r2SCAN gives CuScW2O8 (space group P-1) a shear modulus μ of 58.9 GPa, a Young's modulus (Y) of 151 GPa, a Poisson's ratio of 0.28, a volumetric mass density of 7.02 g cm⁻³, a hydrostatic bulk modulus of 103 GPa and a universal anisotropy index A^U of 0.89.